{"compound": "Ta", "space_group": "Im-3m", "system": "vacancy-mediated aluminum diffusion, replacing tantalum, with a tantalum-site vacancy as its partner", "method": "r2SCAN", "remark": "not checked against measurements", "Em (3D) [eV]": 0.95, "highest saddle-point energy for solute jumps, relative to the most stable solute–vacancy pair [eV]": 0.95, "vacancy–solute binding energy, positive for attraction [eV]": 0.40}
{"compound": "fluorite-type CoSi2", "system": "vacancy-mediated boron diffusion on the silicon sublattice, path: the lowest for long-range travel", "method": "RPBE", "remark": "not checked against measurements", "migration barrier [eV]": 1.21}
{"compound": "adatom of ruthenium on the CsCl-type RuAl(211) surface terminated by both Al and Ru atoms", "system": "ideal bulk-truncated surface", "method": "RPBE", "remark": "the same calculation in r2SCAN missed its lab check on pure metals' adatoms; its lowest form is Ru on Al's site plus Al adatom; uses lower magnetic states in which it wasn't relaxed; this ideal face wouldn't be stable in equilibrium", "barrier height for migration along the [01-1] direction [eV]": 1.57, "activation energy for diffusion along [01-1] (formation + migration), stoichiometric crystal at 300 °C [eV]": 1.87, "energy barrier for migration parallel to [01-1] from the lowest metastable minimum on the path [eV]": 0.97, "transition state energy ETS along [01-1] with the unreconstructed defect as the energy zero [eV]": 0.96, "migration barrier across [01-1] [eV]": 1.40, "effective diffusion barrier across [01-1], formation energy plus migration barrier, stoichiometric crystal at 300 °C [eV]": 1.70}
{"compound": "Mo5Si3", "space_group": "I4/mcm", "system": "molybdenum-site vacancy (VMo)", "method": "PBEsol", "remark": "the same calculation in r2SCAN missed its lab check on diffusion in compounds; a lower path may exist", "migration barrier in the basal plane [eV]": 4.57, "activation energy for diffusion in the basal plane (formation + migration), stoichiometric crystal at 300 °C [eV]": 5.73}
{"compound": "W", "space_group": "Im-3m", "system": "W migration by the vacancy mechanism, self-diffusion", "method": "PBEsol on r2SCAN geometries", "remark": "not checked against measurements", "Em (3D) [eV]": 1.77}
{"compound": "the Mo adatom on bcc Mo(111)", "system": "in a larger cell of 135 sites, ideal cut", "method": "RPBE", "remark": "the same calculation in r2SCAN missed its lab check; this ideal face wouldn't be stable in equilibrium", "migration barrier [eV]": 1.89}
{"compound": "ordered Hf0.5Zr0.5O2", "space_group": "Pc", "system": "Mn(i) diffusion, an ordered alloy, path: the lowest for long-range travel along one line, charge +3", "method": "HSE06", "remark": "not checked against measurements", "migration barrier [eV]": 2.50}
{"compound": "CoSi", "space_group": "P213", "system": "Si on Co's site paired with one Co vacancy", "method": "RPBE", "remark": "the same calculation in r2SCAN missed its lab check on diffusion in compounds", "migration barrier [eV]": 3.02, "activation enthalpy of diffusion, ΔHf + ΔHm, at stoichiometry and 300 °C [eV]": 7.77}
{"compound": "Al3Li", "space_group": "Pm-3m", "system": "V_Al-V_Li divacancy", "method": "RPBE", "remark": "the same calculation in r2SCAN missed its lab check on diffusion in compounds; its lowest form is 2 × Li vacancy plus Li on Al's site", "migration barrier [eV]": 0.47, "activation enthalpy of diffusion, ΔHf + ΔHm, at stoichiometry and 300 °C [eV]": 1.86, "migration barrier relative to the lowest metastable state along the path [eV]": 0.39}
{"compound": "TaSi2", "space_group": "P6222", "system": "Ti(i) diffusion", "method": "RPBE on r2SCAN geometries", "remark": "not checked against measurements", "energy barrier for migration parallel to [001] [eV]": 0.51, "Em (3D) [eV]": 0.52, "solution energy at the highest saddle point, relative to bulk Ti [eV]": 4.95}
{"compound": "the Al adatom on Al-terminated C15 Al2Sc(111)", "system": "ideal cut, lowest-energy termination", "method": "RPBE", "remark": "the same calculation in r2SCAN missed its lab check on pure metals' adatoms", "migration barrier [eV]": 0.68, "diffusion activation energy including the defect formation energy, for the stoichiometric crystal at 300 °C [eV]": 1.48}
{"compound": "ZrN", "space_group": "Fm-3m", "system": "Sn migration by the vacancy mechanism, on N's site, paired with a vacancy of N", "method": "r2SCAN", "remark": "not checked against measurements; activation energies built on it missed their lab check", "Em (3D) [eV]": 3.09, "highest saddle-point energy for solute jumps, relative to the most stable solute–vacancy pair [eV]": 2.37}
{"compound": "face-centered cubic Au", "system": "vacancy-mediated ruthenium diffusion on the gold sublattice, path: the lowest for long-range travel", "method": "r2SCAN", "migration barrier [eV]": 1.09}
{"compound": "WC", "space_group": "P-6m2", "system": "vacancy-mediated ruthenium diffusion, replacing tungsten, with a tungsten-site vacancy as its partner", "method": "RPBE on r2SCAN geometries", "remark": "not checked against measurements; activation energies built on it missed their lab check", "migration energy in the (001) plane [eV]": 4.01, "upper bound on the migration barrier for three-dimensional diffusion [eV]": 4.09, "highest saddle-point energy for solute jumps, relative to the most stable solute–vacancy pair [eV]": 4.01}
{"compound": "Al3Zr", "space_group": "I4/mmm", "system": "Zr_Al–V_Al defect complex, D0_23 structure", "method": "RPBE", "remark": "the same calculation in r2SCAN missed its lab check on diffusion in compounds; may not be converged with the cell's size", "migration energy along the c axis [eV]": 2.16, "Q∥c (formation plus migration), stoichiometric crystal at 300 °C [eV]": 4.86}
{"compound": "Al3Sc", "space_group": "Pm-3m", "system": "vacancy-mediated iron diffusion, replacing aluminum, with an aluminum-site vacancy as its partner", "method": "RPBE on r2SCAN geometries", "remark": "not checked against measurements; activation energies built on it missed their lab check", "Em (3D) [eV]": 1.38, "highest saddle-point energy for solute jumps, relative to the most stable solute–vacancy pair [eV]": 1.38}
{"compound": "NbN", "space_group": "P-6m2", "system": "Cu(i) diffusion", "method": "RPBE on r2SCAN geometries", "remark": "not checked against measurements", "migration energy in the (001) plane [eV]": 3.68, "upper bound on the migration barrier for three-dimensional diffusion [eV]": 4.11, "solution energy at the highest saddle point, relative to bulk Cu [eV]": 10.56}
{"compound": "the Cu vacancy on Al/Cu-terminated C2/m CuAl(100)", "system": "ideal cut, lowest-energy termination, cell with β = 125°", "method": "r2SCAN", "remark": "this method missed its lab check on pure metals' adatoms; this ideal face wouldn't be stable in equilibrium", "barrier height for migration along the [0-10] direction [eV]": 0.99}
{"compound": "the Ir adatom on Si-terminated MnP-type IrSi(011)", "system": "ideal cut, lowest-energy termination", "method": "RPBE", "remark": "the same calculation in r2SCAN missed its lab check on pure metals' adatoms; the perfect crystal would probably distort at 0 K; the crystal distorts easily, so it may depend on the cell", "migration barrier across [100] [eV]": 1.30}
{"compound": "Al5Mo", "space_group": "R-3c", "system": "Mo on Al's site paired with one Al vacancy", "method": "PBEsol", "remark": "the same calculation in r2SCAN missed its lab check on diffusion in compounds", "migration barrier in the basal plane [eV]": 1.61, "activation energy for diffusion in the basal plane (formation + migration), stoichiometric crystal at 300 °C [eV]": 4.69, "basal-plane migration barrier relative to the lowest metastable state on the path [eV]": 1.23, "migration energy along the c axis [eV]": 2.15, "Q∥c (formation plus migration), stoichiometric crystal at 300 °C [eV]": 5.23, "migration barrier along the c axis relative to the lowest metastable state on the path [eV]": 1.81}
{"compound": "aluminum monovacancy on the mixed aluminum–ruthenium termination of Os2Al3-type Ru2Al3(103)", "system": "ideal bulk truncation, energetically most favorable termination", "method": "RPBE", "remark": "the same calculation in r2SCAN missed its lab check on pure metals' adatoms; uses lower magnetic states in which it wasn't relaxed", "barrier height for migration along the [010] direction [eV]": 0.70, "activation energy for diffusion along [010] (formation + migration), stoichiometric crystal at 300 °C [eV]": 1.50}
{"compound": "adatom of tantalum on the CuAl2-type Ta2Si(110) surface terminated by both Si and Ta atoms", "system": "ideal bulk truncation, energetically most favorable termination", "method": "r2SCAN", "remark": "this method missed its lab check on pure metals' adatoms; its lowest form is Ta on Si's site plus Si adatom; this ideal face wouldn't be stable in equilibrium", "barrier height for migration along the [001] direction [eV]": 2.19, "activation energy for diffusion along [001] (formation + migration), stoichiometric crystal at 300 °C [eV]": 3.67, "transition state energy ETS along [001] with the unreconstructed defect as the energy zero [eV]": 1.95, "migration barrier across [001] [eV]": 2.19, "effective diffusion barrier across [001], formation energy plus migration barrier, stoichiometric crystal at 300 °C [eV]": 3.67, "energy of the saddle point for diffusion perpendicular to [001] with respect to the unreconstructed defect [eV]": 1.95}
{"compound": "Ni", "space_group": "Fm-3m", "system": "vacancy-mediated platinum diffusion on the nickel sublattice, path: the lowest for long-range travel", "method": "PBEsol", "migration barrier [eV]": 1.44}
{"compound": "the Ir adatom on fcc Ir(100)", "system": "in a larger cell of 175 sites, ideal cut", "method": "r2SCAN", "remark": "this method missed its lab check; uses lower magnetic states in which it wasn't relaxed", "migration barrier [eV]": 0.45}